DFT results

OFR2 run on Cu6InSb [P-6m2] finished: DOS within ~0.2 eV of E_F = 0.308 states/eV per atom
HISS run on Zr6PtZn [Pm-3] finished: DOS within ~0.2 eV of E_F = 0.705 states/eV per atom
WC run on Nb2GaC MAX phase [P63/mmc] finished: DOS within ~0.2 eV of E_F = 0.440 states/eV per atom
r²SCAN run on Zr3IrNi2Zn3 [P-62m] finished: DOS within ~0.2 eV of E_F = 0.657 states/eV per atom
LDA run on CaAg2Ga3 [P6/mmm], on the lattice of CaCu2Ga3 finished: DOS within ~0.2 eV of E_F = 0.224 states/eV per atom
WC run on L10 VPt finished: DOS within ~0.2 eV of E_F = 0.703 states/eV per atom, average electron speed at the Fermi level = 4.492 10⁵ m/s
SOGGA run on Ti4Fe [I4/m] finished: DOS within ~0.2 eV of E_F = 1.293 states/eV per atom
r2SCAN-L run on fluorite-type FeSi2 finished: DOS within ~0.2 eV of E_F = 0.886 states/eV per atom, average electron speed at the Fermi level = 4.049 10⁵ m/s